crystal, theory, remark, E_a along the proposed path (from separately adsorbed reactants) [eV]
Ta(CH3)3(NH2)Cl2* + H* → Ta(CH3)2(NH2)Cl2* + CH4* on the N-terminated ε-TaN(10-11) surface, r²SCAN+rVV10//rev-vdW-DF2, "the same calculation in rev-vdW-DF2 missed its lab check; a bond is so stretched that an adsorbate may be little more than its pieces; a pose with a barely broken bond is lower; the barrier may be far too high, as the path may not begin at the reactant's lowest pose; the path may not begin at the reactant's pose; no saddle, as the path falls straight to the products", 1.37